Computed values

tetragonal ZrIr8 (I4/mmm) by PBEsol -> formation energy per atom -0.2 eV atom⁻¹
tetragonal Ag2MnCl4 (I-4) by PBEsol -> magnetization M 0.7 μB/atom
chalcopyrite CuAlSe2 (I-42d), +1% uniaxial strain along [001], other dimensions held by PBEsol -> hole effective mass (harmonic mean over directions) 0.316 mₑ, strain-induced change in total energy 0.594 meV/atom, uniaxial stress (+ tensile, − compressive) 0.974 GPa
orthorhombic bismuth oxysulfide (Bi2O2S) (Pnnm), +0.5% biaxial strain in the (100) plane by rSCAN -> calculated energy gap 1.3 eV
tetragonal FeSi5 (I4/mcm), -3% biaxial strain in the (001) plane by HSE06 -> calculated energy gap 0.0 eV
cubic Cr6InSi (Pm-3) by r2SCAN -> formation energy per atom 0.2 eV atom⁻¹
beta-indium monoselenide, +1% uniaxial strain along [0001] by LDA -> lowest zone-centre optic mode frequency (negative when imaginary) 21.06 1/cm
orthorhombic Al2B3As3Sb2 (Imm2), +3% uniaxial strain along [010], other dimensions held by HSE06 -> calculated energy gap 0.0 eV
tetragonal Cu5Au2Al (I4/mmm) by r2SCAN -> average DOS within approximately ±0.2 eV of the Fermi level 0.278 states/eV per atom, elastic stiffness coefficient c11 245.9 GPa, elastic stiffness coefficient c12 60.24 GPa, elastic stiffness coefficient c13 148.3 GPa, elastic stiffness coefficient c33 184.6 GPa, elastic stiffness coefficient c44 86.67 GPa
tetragonal Tl2TeO2F4 (I4/m) by HSE06 -> formation energy per atom -1.6 eV atom⁻¹
IrCo2NiGa4 (R-3m) by PBEsol -> lowest zone-centre optic mode frequency (negative when imaginary) 79.74 1/cm
trigonal InAl5SbAs5 (P3m1) by M05-2X -> calculated energy gap 3.5 eV
Sr2AgBi (Fm-3m) by PBEsol -> lowest zone-centre optic mode frequency (negative when imaginary) 53.51 1/cm
Sc5GaTe4 (I4/m), at 1 GPa by LDA -> calculated energy gap 0.0 eV
CaScSeS (R3m) by PBEsol -> average DOS within approximately ±0.2 eV of the Fermi level 0.431 states/eV per atom, average electron speed at the Fermi level 4.939 10⁵ m/s
orthorhombic carbon diselenide (CSe2) (Pbcn), at 4 GPa by PBE0 -> calculated energy gap 2.5 eV
hexagonal Zr2NiSbP (P6_3/mmc) by LAK -> average DOS within approximately ±0.2 eV of the Fermi level 0.585 states/eV per atom
monoclinic In2AlAsN4 (Pm) by PBEsol -> calculated Eg (direct) 1.033 eV
rhombohedral SrGeBr6 (R-3m) by PET-MAD-S 1.6 (machine-learned potential) -> cell volume per atom 37 Å³ per atom
cubic Ba2FePbO6 (Fm-3m), at 9 GPa by LDA+U+SOC (remark: not the ground state) -> magnetization M 0.4 μB/atom
tetragonal RbAuC2 (P4/mmm) by SOGGA11 (remark: doubtful: it relaxed to a cell whose proportions differ from the given one's by over 8%) -> formation energy per atom 0.1 eV atom⁻¹
tetragonal Ca3YPt4 (I4/mmm), +1.5% uniaxial strain along [001], other dimensions held by HSE06 -> average DOS within approximately ±0.2 eV of the Fermi level 0.262 states/eV per atom, strain-induced change in total energy 1.657 meV/atom, uniaxial stress (+ tensile, − compressive) 1.776 GPa
ScBiIn2O6 (P-6m2), on the lattice of YBiIn2O6 by MGGAC -> calculated energy gap 1.5 eV
rhombohedral RaPdCl6 (R-3m) by PBEsol (remark: doubtful) -> CBM effective mass 0.49 mₑ